{"formula": "Mo((CH3)3CN)2Cl2 adsorbed on Mo(110) precovered with 24.0 B per nm²", "case": "1.75 nm² of surface per periodic cell", "xc": "optB88-vdW//rev-vdW-DF2", "remark": "the same calculation in rev-vdW-DF2 missed its lab check on clean surfaces; an adsorbed state may be short-lived; it may split as it lands; the search may have missed a lower arrangement of the layer; the clean surface was searched harder than the layer", "change in adsorption energy relative to the clean surface (positive = weaker binding) [eV]": 2.14}
{"formula": "Rh(EtCp)(cod) adsorbed on Rh(111) precovered with 5.7 NH per nm²", "case": "1.57 nm² cell, cod: 1,5-cyclooctadiene", "xc": "optB88-vdW//rev-vdW-DF2", "remark": "the same calculation in rev-vdW-DF2 missed its lab check on clean surfaces; it binds differently on the clean surface", "change in adsorption energy relative to the clean surface (positive = weaker binding) [eV]": 0.38}